| Formula | Space group | Case | Functional | Remark | Result |
|---|---|---|---|---|---|
| the gas-phase protolysis InCl2I + HI → InClI2 + HCl | - | - | PW6B95-D3(BJ)//ωB97X-D3(BJ) | the same calculation in ωB97M-V missed its lab check on activation energies | activation enthalpy at 298 K (from separated reactants, singlet path) -17.4 kJ/mol |
| otherwise clean GaAs(001) with the β2(2×4) reconstruction | - | reaction AsH2C(CH3)3(g) + Cl* → AsHC(CH3)3* + HCl(g) (exchange with a surface group; the molecule's H atom bonds to the surface group's Cl atom, and the rest of the molecule stays on the surface) at a surface Ga atom at the trench's edge, a neighbouring As bears H, 2.55 nm² cell | r²SCAN+rVV10 | - | H-Cl distance at the transition state (a bond that the reaction forms) 1.67 Å; As-H distance at the transition state (a bond that the reaction breaks) 1.82 Å; Ga-Cl distance at the transition state (a bond that the reaction breaks) 3.10 Å; lower bound on the transition state's imaginary frequency 669 cm-1 |
| Nb adatom on Ru(10-10) | - | - | transition-state theory on PBEsol | the same calculation in r2SCAN+rVV10 missed its lab check on barriers; the search for paths was incomplete | rate per path of hopping in the easiest direction (25 °C) 3.4e+08 s⁻¹; rate per path of hopping in the easiest direction (100 °C) 2.3e+09 s⁻¹; rate per path of hopping in the easiest direction (250 °C) 2.1e+10 s⁻¹; rate per path of hopping in the easiest direction (400 °C) 7.1e+10 s⁻¹ |
| aqueous-phase hydrolysis of the Ti-O linkage by water in the Ti(OH)3-OTi(OH)3 cluster representing TiO2 | - | 2 further explicit waters, in pure water, hydrolysis | ωB97M-V/SMD//B3LYP-D4 | this method missed its lab check; the change with temperature is unreliable; the metal has fewer neighbors than in many solids, so may react far more easily than its film; the metal may hold too few waters; ωB97M-V's barriers on metals are below measured ones; forms with a further bridge, which can be much lower, were left out | Gibbs energy barrier at 80 °C (largest rise from the reactants or any minimum reached first) 51.3 kJ/mol; log10 of the Eyring rate per bond in s⁻¹ (80 °C, in pure water) 5.3; Gibbs energy barrier at 160 °C (largest rise from the reactants or any minimum reached first) 66.4 kJ/mol; log10 of the Eyring rate per bond in s⁻¹ (160 °C, in pure water) 5.0 |
| a-Ga2O3 | - | O atom (bonded to 3 Ga; 3.31 Å from the defect) at interstitial H (charge -1; as a hydroxyl; nearest metals Ga at 2.3 Å, Ga at 2.3 Å, Ga at 2.4 Å, Ga at 2.5 Å and Ga at 2.9 Å) | r2SCAN | such values missed their lab check; a learned potential made the glass; metals trap two of the electrons; includes a lasting rearrangement of the glass | quadrupole coupling C_Q of ¹⁷O 4.40 MHz; field-gradient asymmetry η 0.55 |
| p(2×1)-O/Mo(110) (0.5 ML, threefold hollow) | - | Cl atom (in Cl4Ta; bonded to Ta, and to 2 Mo of the surface) of reacted TaCl5 (split into Cl4Ta (on Mo and O) and Cl (on Mo)), coverage 0.89 per nm² | PBEsol ΔSCF on r²SCAN+rVV10 geometries | not checked against measurements; other products may be lower | core-level Cl 2p3/2 binding-energy shift (relative to Cl bonded to Ta in gaseous TaCl5, a mean over 5 such atoms, after adding the adsorbate-free surface's work function) -1.78 eV |
| diamond (carbon) | - | Mg_C defect, net spin 3 μB at charge +1 and 2 μB at charge 0 | DD-r²SCAN | such barriers missed their lab check, and real ones can be far lower | Marcus capture barrier (hole capture at charge 0) 2.41 eV |
| Hf on the Si site near the interface of HfO2 on Si(001) | - | 0.4 Å into the amorphous HfO2 from interface 2, the lower (001) face of Si against HfO2, at a site bonded to 2 O + 2 Si | HSE06 | one site in one model | net spin moment (charge state 0) 0.00 μB; length of the Hf atom's shortest bond, to O (charge state 0) 1.846 Å; intrinsic atomic orbital (IAO) charge of the Hf atom (charge state 0) 1.35 e |
| Al(CH3)3I on the (101) face of Al/Cu-terminated θ-CuAl2 | - | - | RPBE//rev-vdW-DF2 | the same calculation in rev-vdW-DF2 missed its lab check | formation energy (against Al(s), CH4(g), HI(g) and H2(g)) 0.90 eV |
| zirconium mononitride | Fm-3m, cubic | freestanding 1.13 nm (110) film, 7 atomic layers | r2SCAN | this method missed its lab check on elements' work functions; magnetic here, unlike the bulk, perhaps spuriously | work function 3.57 eV |
| TiSi2 | Fddd | randomly placed Sb atoms on Si sites, 2.9 per 100 lattice sites, or 4% of the Si sites | PBEsol | - | density 4.40 g/cm³; volume change from the perfect crystal with as many sites (uncertain by 0.5 points or more) 2.2 % |
| Si2N2O (amorphous) | - | reaction Si-O + CH3OH → Si-OCH3 + H-O of one molecule with one Si-O bond, lowest found in a search over such bonds | rev-vdW-DF2 on r²SCAN+rVV10 geometries | barely checked against measurements; a learned potential made the glass; probably about 0.2 eV too low, to judge by coupled cluster on molecules; the attacked bond doesn't fully break | transition-state energy (relative to the free gas and the empty glass) 0.05 eV |
| NH-terminated TiN(111) (1 ML of NH on the sites of the next N layer) | - | surface Ti atom (bonded to 2 N, and to 3 O of the adsorbate; 1.4 Å above the adsorbate-free surface's top heavy atom) beside reacted O3 (split into HO2 (with H from the slab, on Ti) and O (on Ti)), coverage 1.08 per nm² | RPBE ΔSCF on r²SCAN+rVV10 geometries | its lab check passed, but had no case like this; an idealized termination; other products may be lower | core-level Ti 2p3/2 binding-energy shift (relative to the substrate's own line) 0.43 eV |
| Si(100)-(2×1) surface with all dimers doubly occupied by F (one per dimer atom) | - | one impact of a neutral 5 eV F atom, incident along the normal, on a line that passes 1.31 Å from Si 2.5 Å below the top and 0.63 Å from Si 3.9 Å below the top, slab at 0 K | r²SCAN molecular dynamics | one trajectory, not a mean | greatest depth of the F (below the host's highest atom, negative above it) 3.86 Å; closest approach of the projectile to any F atom 2.13 Å; closest approach of the projectile to any Si atom 1.48 Å; greatest recoil energy of any of the slab's Si atoms 1.83 eV; greatest recoil energy of any of the slab's F atoms 0.15 eV |
| Al2SSe2 monolayer, α-In2Se3 structure, selenium-aluminum-sulfur-aluminum-selenium from the bottom | - | uniform polarization reversal at fixed lattice, starting with the fourfold metal below and sixfold above, s is the path length over all atoms | r²SCAN+rVV10 | not checked against measurements | electrostatic potential step at s = 1.99 Å (vacuum above minus below) 0.00 V |
| monoclinic ZrO2 | P21/c | Ga on Zr's site next to Ti on Zr's site, charge -1, atom: Ti with 7 O at 1.88 to 2.40 Å, part of the defect | r²SCAN ΔSCF | such values missed their lab check, which had only other elements | core-level Ti 2p binding-energy shift (relative to Ti on Zr's site at charge 0) -0.30 eV; initial-state part of the Ti 2p shift (relative to Ti on Zr's site at charge 0) -0.33 eV; final-state (screening) part of the Ti 2p shift (relative to Ti on Zr's site at charge 0) 0.03 eV |